Simulation summary

Ba2CaPbS4 (No. 10) / DFT (r2SCAN) / mean bond length between the S site and its 6 nearest neighbours 3.071 Å